First-principles data

We ran LAK on r2SCAN geometries on a Ga atom (bonded to 4 O; 2.50 Å from the defect) at interstitial H (charge -1; as a hydroxyl; nearest metals In at 2.5 Å, Ga at 2.5 Å, Ga at 2.6 Å, Zn at 2.6 Å and In at 3.1 Å) in amorphous InGaZnO4 of low density (5.53 g/cm³) (remark: such values missed their lab check; a learned potential made the glass; metals trap two of the electrons, and in HSE06 such forms are almost never as stable as charge +1; includes a lasting rearrangement of the glass; the sign means little, as η is near 1) and found that its nuclear quadrupole coupling constant C_Q of ⁷¹Ga is 23.6 MHz.